First-principles data

When the reactant complex of the gas-phase abstraction Ru(C2H5)Cp(CO)2 + O → Ru(CH3CH)Cp(CO)2 + OH (triplet electronic state) is calculated with r2SCAN-D4//ωB97X-D3(BJ) (remark: not checked against measurements), the H(298 K) − ΣH(free reactants, 298 K) is -57.1 kJ/mol.
When the pre-reactive complex of the abstraction HfCl4 + GeH3 → HfCl3 + GeH3Cl in the gas phase (multiplicity: doublet) is calculated with r2SCAN-D4//ωB97X-D3(BJ) (remark: not checked against measurements; strong spin-orbit coupling is left out), the H(298 K) − ΣH(free reactants, 298 K) is -20.3 kJ/mol.
We ran r2SCAN-D4//ωB97X-D3(BJ) on the pre-reactive complex of the abstraction IrCl3 + SiCl3 → IrCl2 + SiCl4 in the gas phase (on the quartet potential energy surface) (remark: not checked against measurements; strong spin-orbit coupling is left out) and found that its H(298 K) − ΣH(free reactants, 298 K) is -205.7 kJ/mol.
We ran PW6B95-D3(BJ)//ωB97X-D3(BJ) on the pre-reactive complex for gas-phase ligand exchange between MoH(O)2Cl and AlH3 to form MoH2(O)2 and AlH2Cl (spin singlet) (remark: not checked against measurements) and found that its H(298 K) − ΣH(free reactants, 298 K) is -102.7 kJ/mol.
When the reactant complex of the gas-phase abstraction Pt(MeCp)(CH3)3 + F → Pt(cyclo[C(CH2)CHCHCHCH])(CH3)3 + HF (multiplicity: doublet) is calculated with PBE0-D3(BJ)//ωB97X-D3(BJ) (remark: not checked against measurements), the H(298 K) − ΣH(free reactants, 298 K) is -181.9 kJ/mol.
When the product complex of the gas-phase abstraction Si(CH3)3(N(CH3)2) + F → Si(CH2)(CH3)2(N(CH3)2) + HF (multiplicity: doublet) is calculated with r2SCAN-D4//ωB97X-D3(BJ) (remark: not checked against measurements), the H(298 K) − ΣH(free reactants, 298 K) is -208.3 kJ/mol.
When the exit-channel complex of the gas-phase RuF5 + Si2Cl6 → Ru(SiCl3)F4 + SiCl3F silylation (on the quartet potential energy surface) is calculated with PW6B95-D3(BJ)//ωB97X-D3(BJ) (remark: not checked against measurements), the H(298 K) − ΣH(free reactants, 298 K) is -311.5 kJ/mol.
We ran PW6B95-D3(BJ)//ωB97X-D3(BJ) on the pre-reaction complex of the gas-phase protolysis TaCl5 + CH3C(O)OH → Ta(CH3C(O)O)Cl4 + HCl (spin singlet) (remark: not checked against measurements) and found that its H(298 K) − ΣH(free reactants, 298 K) is -94.2 kJ/mol.
When the product complex of the gas-phase abstraction Sc(Me-amd)3 + OH → Sc(CH3NC(CH3)NCH2)(Me-amd)2 + H2O (doublet; Me-amd: N,N'-dimethylacetamidinate) is calculated with r2SCAN-D4//ωB97X-D3(BJ) (remark: not checked against measurements), the H(298 K) − ΣH(free reactants, 298 K) is -185.4 kJ/mol.
When the reactant complex of the gas-phase ligand exchange AlH(CH3CH(CH3)O)(CH3) + AlH3 → AlH2(CH3CH(CH3)O) + AlH2(CH3) (spin singlet) is calculated with ωB97M-V//ωB97X-D3(BJ) (remark: not checked against measurements), the H(298 K) − ΣH(free reactants, 298 K) is -187.5 kJ/mol.
When the reactant complex of the gas-phase abstraction Ru(Me-amd)2(CO)2 + OH → Ru(CH3NC(CH2)NCH3)(Me-amd)(CO)2 + H2O (doublet; Me-amd: N,N'-dimethylacetamidinate) is calculated with PBE0-D3(BJ)//ωB97X-D3(BJ) (remark: not checked against measurements), the H(298 K) − ΣH(free reactants, 298 K) is -36.0 kJ/mol.
We ran PBE0-D3(BJ)//ωB97X-D3(BJ) on the reactant complex of the gas-phase protolysis Ru(Me-amd)2(CO)2 + H2O2 → Ru(Me-amd)(OOH)(CO)2 + HMe-amd (singlet; HMe-amd: N,N'-dimethylacetamidine, Me-amd: N,N'-dimethylacetamidinate) (remark: not checked against measurements) and found that its H(298 K) − ΣH(free reactants, 298 K) is -34.8 kJ/mol.
When the reactant complex of the gas-phase protolysis Pt(CH3)Cp(OH)2 + H2O → PtCp(OH)3 + CH4 (spin singlet) is calculated with r2SCAN-D4//ωB97X-D3(BJ) (remark: not checked against measurements), the H(298 K) − ΣH(free reactants, 298 K) is -46.0 kJ/mol.
We ran ωB97M-V//ωB97X-D3(BJ) on the pre-reaction complex of the gas-phase protolysis PtF6 + CH3OH → Pt(CH3O)F5 + HF (triplet electronic state) (remark: not checked against measurements; strong spin-orbit coupling is left out) and found that its H(298 K) − ΣH(free reactants, 298 K) is -166.1 kJ/mol.
We ran r2SCAN-D4//ωB97X-D3(BJ) on an intermediate of the gas-phase ligand exchange AlH(CH3)2 + Al(N(CH3)2)3 → AlH(N(CH3)2)(CH3) + Al(N(CH3)2)2(CH3) (singlet state, old and new bonds both present) (remark: not checked against measurements) and found that its H(298 K) − ΣH(free reactants, 298 K) is -151.1 kJ/mol.
We ran r2SCAN-D4//ωB97X-D3(BJ) on an intermediate of the gas-phase ligand exchange Ga(CH3)3 + Al(N(CH3)2)3 → Ga(N(CH3)2)(CH3)2 + Al(N(CH3)2)2(CH3) (singlet state, old and new bonds both present) (remark: not checked against measurements) and found that its H(298 K) − ΣH(free reactants, 298 K) is -112.1 kJ/mol.
When the WOCl4···GeH2 reactant complex on the gas-phase insertion pathway to WO(GeH2Cl)Cl3 (spin singlet) is calculated with PBE0-D3(BJ)//ωB97X-D3(BJ) (remark: not checked against measurements), the H(298 K) − ΣH(free reactants, 298 K) is -107.1 kJ/mol.
We ran r2SCAN-D4//ωB97X-D3(BJ) on an intermediate complex in the gas-phase addition reaction of CrO2Cl2 with BCl3 giving CrO(BCl2O)Cl3 (singlet state, old and new bonds both present) (remark: not checked against measurements) and found that its H(298 K) − ΣH(free reactants, 298 K) is 38.5 kJ/mol.
When the reactant complex of the gas-phase reaction CoCp(CO) + Si(OH)3(Si(OH)3) → Co(Si(OH)3)2Cp(CO) (triplet; second reactant: a molecular model of an oxygen vacancy, which is an Si-Si bond; surface modeled: silica) is calculated with PBE0-D3(BJ)//ωB97X-D3(BJ) (remark: not checked against measurements), the H(298 K) − ΣH(free reactants, 298 K) is -46.8 kJ/mol.
We ran ωB97M-V//ωB97X-D3(BJ) on the reactant complex of the gas-phase ligand exchange AlF3 + BBr3 → AlBrF2 + BBr2F (singlet) (remark: not checked against measurements) and found that its H(298 K) − ΣH(free reactants, 298 K) is -43.3 kJ/mol.
When the reactant complex of the gas-phase ligand exchange Ti(N(CH3)2)2Cl2 + Zn(C2H5)2 → Ti(N(CH3)2)2(C2H5)Cl + Zn(C2H5)Cl (singlet) is calculated with PW6B95-D3(BJ)//ωB97X-D3(BJ) (remark: not checked against measurements), the H(298 K) − ΣH(free reactants, 298 K) is -34.8 kJ/mol.
We ran ωB97M-V//ωB97X-D3(BJ) on the pre-reaction complex of the gas-phase protolysis RhClI2 + HI → RhI3 + HCl (spin singlet) (remark: not checked against measurements; a ground state's spin is unsure) and found that its H(298 K) − ΣH(free reactants, 298 K) is -46.3 kJ/mol.
When an intermediate of the gas-phase reaction Hf(CH3O)(MeCp)2(CH3) + SiH(NH2)3 → HfH(MeCp)2(CH3) + Si(NH2)3(OCH3) (singlet, with both the old and the new bonds; second reactant: a molecular model of a hydride on nitride; surface modeled: silicon nitride) is calculated with PBE0-D3(BJ)//ωB97X-D3(BJ) (remark: not checked against measurements), the H(298 K) − ΣH(free reactants, 298 K) is 6.3 kJ/mol.
We ran PBE0-D3(BJ)//ωB97X-D3(BJ) on the pre-reactive complex of the abstraction ScBr3 + CH3 → ScBr2 + CH3Br in the gas phase (multiplicity: doublet) (remark: not checked against measurements) and found that its H(298 K) − ΣH(free reactants, 298 K) is -55.9 kJ/mol.
We ran PW6B95-D3(BJ)//ωB97X-D3(BJ) on the exit-channel complex of the gas-phase WOF4 + Al(C2H5)3 → WO(C2H5)F3 + Al(C2H5)2F ligand exchange (spin singlet) (remark: not checked against measurements) and found that its H(298 K) − ΣH(free reactants, 298 K) is -185.4 kJ/mol.
When the complex of W(CH3)6 with atomic hydrogen that precedes the gas-phase abstraction yielding W(CH2)(CH3)5 and H2 (multiplicity: doublet) is calculated with r2SCAN-D4//ωB97X-D3(BJ) (remark: not checked against measurements), the H(298 K) − ΣH(free reactants, 298 K) is -0.8 kJ/mol.
We ran ωB97M-V//ωB97X-D3(BJ) on the reactant complex of the gas-phase reaction Ru(C2H5)Cp(CO)2 + SiCl(OSiH3)3 → Ru(C2H5)Cl(CO)2 + Si(OSiH3)3(cyclo[CHCHCHCHCH]) (singlet; second reactant: a molecular model of a chloride; surface modeled: silica) (remark: not checked against measurements) and found that its H(298 K) − ΣH(free reactants, 298 K) is -24.0 kJ/mol.
When the pre-reaction complex of the gas-phase protolysis NbBr5 + CH3CH(CH3)OH → Nb(CH3CH(CH3)O)Br4 + HBr (spin singlet) is calculated with ωB97M-V//ωB97X-D3(BJ) (remark: not checked against measurements), the H(298 K) − ΣH(free reactants, 298 K) is -87.8 kJ/mol.
We ran PBE0-D3(BJ)//ωB97X-D3(BJ) on the exit-channel complex of the gas-phase IrH3F3 + AlH3 → IrH4F2 + AlH2F ligand exchange (on the quartet potential energy surface) (remark: not checked against measurements; a species has a lower, rearranged form; strong spin-orbit coupling is left out; a species is a high-lying quartet, not what would really form) and found that its H(298 K) − ΣH(free reactants, 298 K) is -441.2 kJ/mol.
When an intermediate minimum on the potential energy surface for the gas-phase ligand exchange WO2Cl2 + BBr3 → WO2BrCl + BBr2Cl (singlet state, old and new bonds both present) is calculated with r2SCAN-D4//ωB97X-D3(BJ) (remark: not checked against measurements), the H(298 K) − ΣH(free reactants, 298 K) is 30.8 kJ/mol.
We ran r2SCAN-D4//ωB97X-D3(BJ) on the reactant complex of the gas-phase oxidative addition RhCl(CO) + HBr → RhHBrCl(CO) (triplet) (remark: not checked against measurements) and found that its H(298 K) − ΣH(free reactants, 298 K) is -54.6 kJ/mol.
When the product complex of the gas-phase ligand exchange Cu(dmap)2 + AlCl3 → Cu(dmap)Cl + Al(dmap)Cl2 (doublet; dmap: 1-dimethylamino-2-propoxide) is calculated with PW6B95-D3(BJ)//ωB97X-D3(BJ) (remark: not checked against measurements), the H(298 K) − ΣH(free reactants, 298 K) is -333.5 kJ/mol.